At the DFT (PBEsol) level, monoclinic Rb₂TiCl₂Br₄ (space group C2/m, No. 12) shows a lowest optical phonon frequency at Γ (imaginary shown as negative) of 20.03 cm⁻¹, a mean clamped-ion dielectric constant of 4.137 and a n_avg (long-wavelength limit, mean over directions) of 2.034.

At the HSE06 hybrid DFT level, orthorhombic NbAu (space group Cmme, No. 67) shows a lowest optical phonon frequency at Γ (imaginary shown as negative) of 37.47 cm⁻¹.

At the DFT (PBEsol) level, rhombohedral MgZn₄SSe₄ (space group R3m, No. 160) shows a lowest optical phonon frequency at Γ (imaginary shown as negative) of 32.87 cm⁻¹.

According to MACE-MPA-0 (machine-learned potential), orthorhombic Sc₂TiCu₃ (space group Cmmm, No. 65) has a lowest optical phonon frequency at Γ (imaginary shown as negative) of 45.22 cm⁻¹.

At the DFT (PBEsol) level, rhombohedral VTiCN (space group R3m, No. 160) (7.5 GPa) shows a lowest optical phonon frequency at Γ (imaginary shown as negative) of 211.9 cm⁻¹.

According to r2SCAN meta-GGA, rhombohedral Cd₄ZnTe₅ (space group R3m, No. 160) has a lowest optical phonon frequency at Γ (imaginary shown as negative) of 21.71 cm⁻¹, a lattice thermal conductivity (κ_xx + κ_yy + κ_zz)/3 at 300 K of 4.023 W/(m K), a lattice contribution to the thermal conductivity normal to the c axis at 300 K of 4.068 W/(m K) and a κ_l,avg (300 K, no isotope scattering) of 4.084 W/(m K).

At the DFT-LDA level, cubic ScAgCuSi (space group F4̄3m, No. 216) shows a lowest optical phonon frequency at Γ (imaginary shown as negative) of 112.7 cm⁻¹.

At the r2SCAN meta-GGA level, tetragonal Ba₅Bi₂OSe (space group P4/mmm, No. 123) shows a lowest optical phonon frequency at Γ (imaginary shown as negative) of -65.17 cm⁻¹.

At the r2SCAN meta-GGA level, tetragonal FrRb₂TaO₄ (space group I4̄2m, No. 121) (+2% (001) biaxial strain) shows a lowest optical phonon frequency at Γ (imaginary shown as negative) of 22.55 cm⁻¹, a mean clamped-ion dielectric constant of 2.688, a n_avg (long-wavelength limit, mean over directions) of 1.639 and an optical anisotropy Δn (n_e − n_o) of 0.007.

At the MACE-MPA-0 (machine-learned potential) level, monoclinic SrGa₂O₄ (space group C2, No. 5) shows a lowest optical phonon frequency at Γ (imaginary shown as negative) of 43.53 cm⁻¹.

According to DFT-LDA, rhombohedral KIrS₂ (space group R3m, No. 160) (under uniaxial strain of +3% in the [0001] direction) has a lowest optical phonon frequency at Γ (imaginary shown as negative) of 110.1 cm⁻¹.

According to PET-OMat-S (machine-learned potential), Mg3Hg5S6Se2 (space group P3m1) has a lowest optical phonon frequency at Γ (imaginary shown as negative) of 15.22 cm⁻¹.

At the DFT (PBEsol) level, cubic TiRuAl₂ (space group F4̄3m, No. 216) (12 GPa) shows a lowest optical phonon frequency at Γ (imaginary shown as negative) of 222.6 cm⁻¹, a lattice thermal conductivity (κ_xx + κ_yy + κ_zz)/3 at 300 K of 21.78 W/(m K) and a κ_l,avg (300 K, no isotope scattering) of 22.66 W/(m K).

According to PET-OMat-S (machine-learned potential), tetragonal Ca₂IrInN (space group P4/mmm, No. 123) has a lowest optical phonon frequency at Γ (imaginary shown as negative) of 17.58 cm⁻¹.

According to DFT (PBEsol), tetragonal RbMgP (space group P4/nmm, No. 129) has a lowest optical phonon frequency at Γ (imaginary shown as negative) of 74.03 cm⁻¹, a mean clamped-ion dielectric constant of 6.279, a lattice thermal conductivity (κ_xx + κ_yy + κ_zz)/3 at 300 K of 3.387 W/(m K), a lattice contribution to the thermal conductivity normal to the c axis at 300 K of 4.417 W/(m K), a κ_L along the c axis at 300 K of 1.327 W/(m K) and a κ_l,avg (300 K, no isotope scattering) of 3.430 W/(m K).

At the MEAM (force field) level, omega-phase Ti (under uniaxial strain of -0.75% in the [0001] direction) shows a lowest optical phonon frequency at Γ (imaginary shown as negative) of 74.33 cm⁻¹.

At the r2SCAN meta-GGA level, Mg2Cd4TeSSe4 (space group C2/m) (-2.25% biaxial strain in the (001) plane, other dimensions held) shows a lowest optical phonon frequency at Γ (imaginary shown as negative) of 41.31 cm⁻¹.

According to r2SCAN+D3(BJ), monoclinic Au₂P₂Se₃O (space group Cm, No. 8) has a lowest optical phonon frequency at Γ (imaginary shown as negative) of 56.74 cm⁻¹.

At the r2SCAN+D3(BJ) level, 1T-VS₂ (space group P3̄m1, No. 164) (+2.4% [112̄0] uniaxial strain, lateral dimensions fixed) shows a lowest optical phonon frequency at Γ (imaginary shown as negative) of 92.68 cm⁻¹.

At the DFT (PBEsol) level, rhombohedral Cd₃Hg₂S₃Se₂ (space group R3m, No. 160) shows a lowest optical phonon frequency at Γ (imaginary shown as negative) of 18.23 cm⁻¹ and a lattice contribution to the thermal conductivity normal to the c axis at 300 K of 1.951 W/(m K).

At the Stillinger-Weber (force field) level, rhombohedral Cd₃Hg₂SeTe₄ (space group R3m, No. 160) shows a lowest optical phonon frequency at Γ (imaginary shown as negative) of 25.97 cm⁻¹.

At the r2SCAN meta-GGA level, monoclinic Li₃TaO₄ (space group C2/m, No. 12) (+1% (001) biaxial strain) shows a lowest optical phonon frequency at Γ (imaginary shown as negative) of 84.71 cm⁻¹, a mean clamped-ion dielectric constant of 3.698 and a n_avg (long-wavelength limit, mean over directions) of 1.923.

According to PET-MAD-S 1.6 (machine-learned potential), trigonal V₂SiMoC₄ (space group P3m1, No. 156) (ε_biax = -1.5% in the (0001) plane, all other strains zero) has a lowest optical phonon frequency at Γ (imaginary shown as negative) of 77.81 cm⁻¹.

According to PET-OMat-S (machine-learned potential), BaCa2Br6 (space group P-31m) (-1.2% uniaxial strain along [0001]) has a lowest optical phonon frequency at Γ (imaginary shown as negative) of 22.52 cm⁻¹.

According to DFT (PBEsol), La2Rh2Ag (space group P2/m) (-1.2% biaxial strain in the (001) plane) (remark: doubtful: it relaxed to a cell whose proportions differ from the given one's by over 8%) has a lowest optical phonon frequency at Γ (imaginary shown as negative) of 48.20 cm⁻¹.

According to PET-OMat-S (machine-learned potential), orthorhombic Sr₂Mg₂PdPtSi₄ (space group C222, No. 21) (+2.25% (100) biaxial strain) has a lowest optical phonon frequency at Γ (imaginary shown as negative) of 72.69 cm⁻¹.

At the DFT (PBEsol) level, rhombohedral Mg₃ZnO₄ (space group R3̄m, No. 166) (under uniaxial strain of +0.8% in the [11̄00] direction) shows a lowest optical phonon frequency at Γ (imaginary shown as negative) of 121.4 cm⁻¹, a lattice thermal conductivity (κ_xx + κ_yy + κ_zz)/3 at 300 K of 10.74 W/(m K), a lattice contribution to the thermal conductivity normal to the c axis at 300 K of 13.40 W/(m K), a κ_L along the c axis at 300 K of 5.431 W/(m K) and a κ_l,avg (300 K, no isotope scattering) of 11.18 W/(m K).

According to SevenNet-0+D3(BJ) (machine-learned potential), cubic ScNbO₄ (space group F4̄3m, No. 216) has a lowest optical phonon frequency at Γ (imaginary shown as negative) of -67.71 cm⁻¹.

According to PET-OMAD-S (machine-learned potential), tetragonal Cu₂GaAlSe₄ (space group I4̄, No. 82) ([110], [001] shear strain component = +1.8%) has a lowest optical phonon frequency at Γ (imaginary shown as negative) of 58.68 cm⁻¹.

According to HSE06 hybrid DFT, trigonal MgPd₃Co₂ (space group P3̄m1, No. 164) has a lowest optical phonon frequency at Γ (imaginary shown as negative) of 109.1 cm⁻¹.

According to PET-OMAD-S (machine-learned potential), Y3Ru2Au (space group P4/mmm) (+3% uniaxial strain along [100]) has a lowest optical phonon frequency at Γ (imaginary shown as negative) of 56.06 cm⁻¹.

According to DFT (PBEsol), Cu2HgZrSe2Te2 (space group Fmm2) has a lowest optical phonon frequency at Γ (imaginary shown as negative) of 22.17 cm⁻¹.